First-principles data

1. Ta–Pt pair (neutral atoms, isolated), lowest of the calculated electronic states: scalar-relativistic r2SCAN energy of the next electron configuration found above the lowest at 1.6 Å separation 0.03 eV, energy of the next electron configuration found above the lowest at 1.8 Å separation 0.03 eV